Calculated properties

Task: estimate the DFT (r2SCAN) result for the indium vanadate (110) surface in Pnc2.
Answer: IP 7.04 eV

Task: estimate the DFT (r2SCAN) result for the ordered Cs2Te0.5S0.5 (101) surface in P4/mmm.
Answer: IP 2.92 eV

Q: What does r²SCAN+rVV10 give for the (410) surface of FeTe2 in Pnma (no spin)?
A: The IP is 4.68 eV.

Task: estimate the r²SCAN+U result for the CuNi4O5 (310) surface in I4/m.
Answer: IP 4.55 eV

Q: What does r²SCAN+D4 give for the LaTaN2S (100) surface in P4mm?
A: The IP is 5.21 eV.

Q: What does DFT (r2SCAN) give for the (11-2) surface of Ca2TiTcO6 in P21/c?
A: The IP is 4.91 eV.

Q: What does DFT (r2SCAN) give for the NaSrAs (001) surface in P4/nmm?
A: The IP is 2.41 eV.

Q: What does DFT (r2SCAN) give for the metaboric acid (001) surface in P212121?
A: The IP is 7.97 eV.

Q: What does DFT (r2SCAN) give for the Ga2V4S7 (0001) surface in R3m?
A: The IP is 4.05 eV.

Q: What does DFT (r2SCAN) give for the rubidium tetrafluoroborate (001) surface in Pnma?
A: The IP is 9.12 eV.

Q: What does r²SCAN+rVV10 give for the β-rhenium dioxide (110) surface?
A: The IP is 5.57 eV.

Q: What does r²SCAN+rVV10 give for the MgAl2Se4 (100) surface in Pnma?
A: The IP is 6.35 eV.

Task: estimate the DFT (r2SCAN) result for the (001) surface of orthorhombic Ca2Si in Pnma.
Answer: IP 2.67 eV

Q: What does r²SCAN+rVV10 give for the As3F (0001) surface in P-3?
A: The IP is 5.68 eV.

Task: estimate the r²SCAN+rVV10 result for the magnesium telluride (0001) surface in R-3m.
Answer: IP 5.40 eV

Task: estimate the DFT (r2SCAN) result for the AlNb2O6 (110) surface in P42/mnm.
Answer: IP 5.07 eV

Q: What does DFT (PBEsol) give for the Tl2SnS2 (0001) surface in P-3m1?
A: The IP is 3.59 eV.

Task: estimate the DFT (r2SCAN) result for the lithium triborate (101) surface in P21.
Answer: IP 6.83 eV

Q: What does DFT (r2SCAN) give for the diiodine pentoxide (001) surface in P21/c?
A: The IP is 7.59 eV.

Q: What does DFT (r2SCAN) give for the Cs2PbZnO4 (100) surface in I-4?
A: The IP is 3.81 eV.

Task: estimate the DFT (r2SCAN) result for the LiMnP (001) surface in P4/nmm.
Answer: IP 3.29 eV

Task: estimate the DFT (r2SCAN) result for the LiBaAs (11-22) surface in P-6m2.
Answer: IP 3.48 eV

Q: What does r²SCAN+rVV10 give for the (100) surface of needle-like SrHfSe3 in Pnma?
A: The IP is 6.02 eV.

Q: What does DFT (r2SCAN) give for the Mg2Si2AsP3 (30-1) surface in C2?
A: The IP is 5.45 eV.

Task: estimate the DFT (r2SCAN) result for the (101) surface of Sr2Al2TiO7 in P-421m.
Answer: IP 5.85 eV

Q: What does DFT (r2SCAN) give for the Ba2ReO4 (001) surface in I4/mmm?
A: The IP is 1.32 eV.

Q: What does DFT (r2SCAN) give for the vanadium monoxide (101) surface in Pmmn?
A: The IP is 1.98 eV.

Task: estimate the DFT (r2SCAN) result for the Ba4SnIr2O12 (0001) surface in R-3m.
Answer: IP 4.27 eV

Task: estimate the DFT (PBEsol) result for the FeBe3H4 (310) surface in P-43m (no spin).
Answer: IP 4.95 eV

Q: What does r²SCAN+rVV10 give for the Sb2Se2S (0001) surface in R-3m?
A: The IP is 5.41 eV.

Q: What does DFT (r2SCAN) give for the Ti2TcO6 (130) surface in Pnnm?
A: The IP is 6.03 eV.

Q: What does r²SCAN+rVV10 give for the SrCdInSb2 (10-17) surface in R-3m?
A: The IP is 3.87 eV.